[binary-encounter-Bethe (BEB) theory on G0W0 levels//ωB97X-D3(BJ)] gaseous RhCl(NH2), name: amidochlororhodium (remark: not checked against measurements; a ground state's spin is unsure): total electron-impact ionization cross section at 10 eV = 0.219 Å², total electron-impact ionization cross section at 12 eV = 1.08 Å², total electron-impact ionization cross section at 15 eV = 2.99 Å², total electron-impact ionization cross section at 20 eV = 5.87 Å², total electron-impact ionization cross section at 30 eV = 9.57 Å², total electron-impact ionization cross section at 50 eV = 12.5 Å²
[binary-encounter-Bethe (BEB) theory on G0W0 levels//ωB97X-D3(BJ)] gaseous Rh(hfac)(CO)2, name: dicarbonyl(hexafluoroacetylacetonato)rhodium (remark: not checked against measurements): total electron-impact ionization cross section at 10 eV = 0.142 Å², total electron-impact ionization cross section at 12 eV = 0.940 Å², total electron-impact ionization cross section at 15 eV = 2.48 Å², total electron-impact ionization cross section at 20 eV = 6.74 Å², total electron-impact ionization cross section at 30 eV = 15.6 Å², total electron-impact ionization cross section at 50 eV = 24.7 Å²
[binary-encounter-Bethe (BEB) theory on G0W0 levels//ωB97X-D3(BJ)] gaseous AsH(tBu), name: (tert-butyl)hydridoarsenic (remark: not checked against measurements): total electron-impact ionization cross section at 10 eV = 0.311 Å², total electron-impact ionization cross section at 12 eV = 1.04 Å², total electron-impact ionization cross section at 15 eV = 2.94 Å², total electron-impact ionization cross section at 20 eV = 6.82 Å², total electron-impact ionization cross section at 30 eV = 12.2 Å², total electron-impact ionization cross section at 50 eV = 16.0 Å²
[binary-encounter-Bethe (BEB) theory on Hartree-Fock orbitals with an ωB97M-V threshold] gaseous Ni(CO)2(thf), name: dicarbonyl(tetrahydrofuran)nickel (remark: not checked against measurements; its ionization threshold is unsure): total electron-impact ionization cross section at 10 eV = 0.450 Å², total electron-impact ionization cross section at 12 eV = 0.846 Å², total electron-impact ionization cross section at 15 eV = 1.78 Å²
[binary-encounter-Bethe (BEB) theory on Hartree-Fock orbitals with an ωB97M-V threshold] gaseous YO(OH), name: hydroxooxoyttrium (remark: not checked against measurements): total electron-impact ionization cross section at 10 eV = 0.196 Å², total electron-impact ionization cross section at 12 eV = 0.856 Å², total electron-impact ionization cross section at 15 eV = 2.10 Å², total electron-impact ionization cross section at 20 eV = 3.88 Å²
[binary-encounter-Bethe (BEB) theory on G0W0 levels//ωB97X-D3(BJ)] gaseous SnCl(OH)2, name: chlorodihydroxotin (remark: not checked against measurements): total electron-impact ionization cross section at 10 eV = 0.0377 Å², total electron-impact ionization cross section at 12 eV = 0.230 Å², total electron-impact ionization cross section at 15 eV = 1.55 Å², total electron-impact ionization cross section at 20 eV = 4.04 Å², total electron-impact ionization cross section at 30 eV = 7.49 Å², total electron-impact ionization cross section at 50 eV = 10.4 Å²
[binary-encounter-Bethe (BEB) theory on G0W0 levels//ωB97X-D3(BJ)] gaseous TeCl(SMe), name: chloro(methanethiolato)tellurium (remark: not checked against measurements): total electron-impact ionization cross section at 10 eV = 0.482 Å², total electron-impact ionization cross section at 12 eV = 1.56 Å², total electron-impact ionization cross section at 15 eV = 4.00 Å², total electron-impact ionization cross section at 20 eV = 7.89 Å², total electron-impact ionization cross section at 30 eV = 12.8 Å², total electron-impact ionization cross section at 50 eV = 15.9 Å²
[binary-encounter-Bethe (BEB) theory on G0W0 levels//ωB97X-D3(BJ)] gaseous Ga(NMe2), name: (dimethylamido)gallium (remark: not checked against measurements): total electron-impact ionization cross section at 10 eV = 0.564 Å², total electron-impact ionization cross section at 12 eV = 1.28 Å², total electron-impact ionization cross section at 15 eV = 2.55 Å², total electron-impact ionization cross section at 20 eV = 5.17 Å², total electron-impact ionization cross section at 30 eV = 8.77 Å², total electron-impact ionization cross section at 50 eV = 11.7 Å²
[binary-encounter-Bethe (BEB) theory on G0W0 levels//ωB97X-D3(BJ)] gaseous CH2I2, name: diiodomethane (remark: not checked against measurements): total electron-impact ionization cross section at 10 eV = 0.135 Å², total electron-impact ionization cross section at 12 eV = 1.72 Å², total electron-impact ionization cross section at 15 eV = 4.17 Å², total electron-impact ionization cross section at 20 eV = 7.57 Å², total electron-impact ionization cross section at 30 eV = 11.6 Å², total electron-impact ionization cross section at 50 eV = 13.8 Å²
[binary-encounter-Bethe (BEB) theory on G0W0 levels//ωB97X-D3(BJ)] gaseous TeHI, name: hydridoiodotellurium (remark: not checked against measurements): total electron-impact ionization cross section at 10 eV = 0.535 Å², total electron-impact ionization cross section at 12 eV = 1.85 Å², total electron-impact ionization cross section at 15 eV = 4.22 Å², total electron-impact ionization cross section at 20 eV = 7.17 Å², total electron-impact ionization cross section at 30 eV = 10.4 Å², total electron-impact ionization cross section at 50 eV = 11.8 Å²
[binary-encounter-Bethe (BEB) theory on G0W0 levels//ωB97X-D3(BJ)] gaseous ZnMe2(NMe3), name: dimethyl(trimethylamine)zinc (remark: not checked against measurements): total electron-impact ionization cross section at 10 eV = 0.340 Å², total electron-impact ionization cross section at 12 eV = 0.996 Å², total electron-impact ionization cross section at 15 eV = 2.93 Å², total electron-impact ionization cross section at 20 eV = 7.38 Å², total electron-impact ionization cross section at 30 eV = 14.1 Å², total electron-impact ionization cross section at 50 eV = 19.8 Å²
[binary-encounter-Bethe (BEB) theory on Hartree-Fock orbitals with an ωB97M-V threshold] gaseous BMe2(dmp), name: (3-dimethylaminopropyl)dimethylborane (remark: not checked against measurements): total electron-impact ionization cross section at 10 eV = 0.148 Å², total electron-impact ionization cross section at 12 eV = 0.679 Å², total electron-impact ionization cross section at 15 eV = 2.57 Å², total electron-impact ionization cross section at 20 eV = 7.56 Å², total electron-impact ionization cross section at 30 eV = 15.2 Å², total electron-impact ionization cross section at 50 eV = 21.7 Å²